Q: What does HISS give for the (10$\bar{1}$1) face of V [No. 229] (10.2 Å thick)?
A: The near-Fermi-level density of states (DOS, window half-width ≈ 0.2 eV) is 1.035 states/eV per atom.

Task: estimate the optB86b-vdW result for the (100) face of CaCoNiSi$_2$ [No. 119] (7.7 Å thick) (remark: doubtful: the cells may differ in a second way, such as a distortion that only some of them made, so their differences needn't come from the stated change).
Answer: near-Fermi-level density of states (DOS, window half-width ≈ 0.2 eV) 0.645 states/eV per atom

Task: estimate the MS-B86bl result for the (0001) face of TaAlSi [No. 153] (11.2 Å thick).
Answer: near-Fermi-level density of states (DOS, window half-width ≈ 0.2 eV) 0.487 states/eV per atom

Q: What does WC give for a (110)-oriented film of Nb$_2$IrPd (t ≈ 8 Å, outermost Nb atoms replaced with Ta)?
A: The near-Fermi-level density of states (DOS, window half-width ≈ 0.2 eV) is 0.849 states/eV per atom.

Task: estimate the vdW-DF2 result for the (10$\bar{1}$0) face of Sr$_2$Mg$_6$Sn$_3$ [No. 189] (22.4 Å thick).
Answer: near-Fermi-level density of states (DOS, window half-width ≈ 0.2 eV) 0.311 states/eV per atom

Task: estimate the r2SCAN meta-GGA result for the (010) surface of Nb2VSe4 [C2/m] (6.9 Å film) (remark: not the ground state).
Answer: near-Fermi-level density of states (DOS, window half-width ≈ 0.2 eV) 0.246 states/eV per atom, spin polarisation near the Fermi level 89.61 % and highest spin magnetic moment among all atomic sites 2.536 Bohr magnetons

Task: estimate the SOGGA result for the (010) face of WRuCu$_2$Al$_6$ [No. 38] (4.3 Å thick) (remark: doubtful).
Answer: near-Fermi-level density of states (DOS, window half-width ≈ 0.2 eV) 0.482 states/eV per atom

Q: What does HISS give for the (100) face of W$_2$B$_3$ [No. 44] (12.1 Å thick)?
A: The near-Fermi-level density of states (DOS, window half-width ≈ 0.2 eV) is 0.195 states/eV per atom.